Computed values

With DFT-r2SCAN, we obtain for a neutral vacancy on the O sublattice in rutile SnO<sub>2</sub> (μ_O at the O-rich limit) a formation enthalpy of 4.5 eV. With the study of adsorption in HSE06+D4 (starting from r²SCAN+rVV10's structures), we obtain for the (041) face of Ga<sub>2</sub>Cu<sub>9</sub>Pt<sub>4</sub>Ir (Cmmm, no. 65) an E<sub>ads</sub>(C) from HSE06+D4 of 2.58 eV. With DFT-r2SCAN, we obtain for the (001) face of CrIn<sub>14</sub>Ge<sub>6</sub>S<sub>28</sub> (P-1, no. 2) a γ<sub>surf</sub> of 0.2 J m⁻². With r²SCAN+rVV10, we obtain for Zn<sub>3</sub>SbTe<sub>2</sub> (Cmc2<sub>1</sub>, no. 36) an E<sub>form</sub> of -0.3 eV atom⁻¹.